Calculations on crystalline Rh/amorphous ZrO2 with r²SCAN with HSE06 band edges (remark: a learned potential made the glass; doubtful) yield a hole barrier of 3.12 eV. Calculations on amorphous Zr0.6Y0.4O1.8 on top of 4H-SiC with r²SCAN with hybrid band edges (remark: a learned potential made the glass) yield a hole barrier of 2.185 eV. With r²SCAN with HSE06 band edges, we obtain for largely disordered LaRu on amorphous HfO2 with 7 O/nm² between them (remark: a learned potential made the glass; doubtful) a hole barrier of 4.592 eV. Calculations on amorphous Zr0.9Mg0.1O1.9 on GaN with r²SCAN with hybrid band edges (remark: a learned potential made the glass) yield a hole barrier of 1.161 eV. Calculations on crystalline Os on amorphous Al2O3 with 4.5 O/nm² between them with r²SCAN with HSE06 band edges (remark: a learned potential made the glass; doubtful) yield a hole barrier of 3.048 eV. With r²SCAN with HSE06 band edges, we obtain for Mn3Si/amorphous HfO2 (remark: a learned potential made the glass; doubtful) a hole barrier of 3.894 eV. Calculations on amorphous Sc0.6Si0.4O1.03N0.44 on top of GaN with r²SCAN with hybrid band edges (remark: a learned potential made the glass) yield a hole barrier of -0.091 eV. With r²SCAN with HSE06 band edges, we obtain for largely disordered LuTi/amorphous Al2O3, with 2 O/nm² at the interface (remark: a learned potential made the glass; doubtful) a hole barrier of 5.001 eV.